Calculated properties

Calculations on the etch step H2O2(g) → H2O (near the surface, with no covalent bond to it) + O (on its neighbour Si and the site's own Si), with the surface's Si-Si (the named bond) parted (the first reaction of H2O2 near the Si-Si back bond of (*Si)2Si(OH)2; once the site has reacted with 1 H2O) on Si(111), with one H on each top Si atom (1.15 nm² cell) with HSE06-D3(BJ)//r²SCAN+rVV10 (remark: r2SCAN+rVV10 missed its lab check on barriers; another bond may react more easily) yield a forward activation barrier starting from the adsorbed reactant of 0.98 eV, a transition state energy with respect to the separated reactants of 0.48 eV and an activation barrier in the reverse direction of 5.85 eV.
With ωB97M-V//r²SCAN+rVV10, we obtain for the ligand transfer F* + Si(CH3)4 → CH3* + SiF(CH3)3, which hands CH3 to a top Si atom (originally bonded to 3 O and 1 F) on α-cristobalite SiO₂(101) with an F coverage of 4.9 nm⁻² (1.63 nm² surface cell) (remark: r2SCAN+rVV10 missed its lab check on barriers) a forward activation barrier starting from the adsorbed reactant of 2.51 eV, a transition state energy with respect to the separated reactants of 2.14 eV, an activation energy of the reverse reaction, measured from the adsorbed products of 2.81 eV and an overall barrier including desorption (largest rise from any state to a later one) of 2.51 eV.